Simulation summary

Crystal	System	Method	Remark	Formation energy (charge +2) [eV]
V_O in a-In-Hf-Zn-O (In:Hf:Zn = 3:1:2)	averaged over sites, Fermi level at E<sub>C</sub>, chemical potential from ½O<sub>2</sub>	DFT-HSE06	a learned potential made the glass; not checked against measurements	3.12